Calculated properties

compound, symmetry, case, method, formation energy per atom [eV per atom], lab value
CuPrS2, P2_1/c, -, r2SCAN+rVV10, -1.63, -
Cu3La, Cmcm, -, r2SCAN, -0.14, -
Pb2Pd, I4/mcm, -, r2SCAN, -0.22, -
Li2CN2 (lithium cyanamide), I4/mmm, -, r2SCAN, -0.77, -
MgZnGe, P4/nmm, -, r2SCAN, -0.12, -
In16Te8Se15S, Cm, -, HSEsol, -0.56, -
Sb8Se3, R-3m, -, r2SCAN+rVV10, -0.11, -
Bi2TeS5, Cmcm, -, r2SCAN+rVV10, -0.16, -
PuScO4, P2/c, -, r2SCAN, -3.38, -
Ga6Cu6Sr, Immm, -, r2SCAN, -0.21, -
Sb4Se3S3, P2_1/m, -, r2SCAN+rVV10, -0.30, -
BiAsTeSe2, R3m, -, optB86b-vdW, -0.22, -
Sc3C2, R-3m, -, r2SCAN+D4, -0.60, -
stannite SnCdAg2S4, -, -, r2SCAN, -0.45, SnCdAg2S4 (phase not stated): formation enthalpy = -383.3 kJ/mol (298 K)
Nb2Te2S, P2_1/m, -, r2SCAN+rVV10, -0.80, -
ZnPtBa2, P6_3/mmc, -, vdW-DF-cx, -0.55, -
Ni9Sr2Sb, Cmmm, -, r2SCAN, -0.07, -
AlCsTe3, P2_1/c, -, r2SCAN, -0.81, -
Al2NbTi3C2, P3m1, -, r2SCAN, -0.76, -
Ho3ScO6, R-3, -, r2SCAN, -3.93, -
InSr3O, Pm-3m, -, r2SCAN+rVV10, -1.50, -
HfCu4Te4, P-43m, -, r2SCAN, -0.35, -
Pb5ZrTi4O15 (PZT 20/80), Cmm2, -, r2SCAN+rVV10, -2.63, -
SnGaCuS4, P4_122, -, r2SCAN+rVV10, -0.60, -
Sm2BaTe4, Pnma, -, r2SCAN+rVV10, -1.85, -
Sn7HfAg16Te16Se8, Pm, -, r2SCAN+rVV10, -0.19, -
AlCdSbS, R3m, -, r2SCAN, -0.58, -
Hf3Pd3Al2, C2/m, -, r2SCAN, -0.65, -
SnAg2SeS2, Cmc2_1, -, r2SCAN+rVV10, -0.28, -
SnPtMg2, F-43m, -, r2SCAN, -0.38, -
OsW26, Im-3m, spin-paired calculation, r2SCAN, 0.03, -
Sn4CoLa2, Amm2, -, r2SCAN, -0.62, -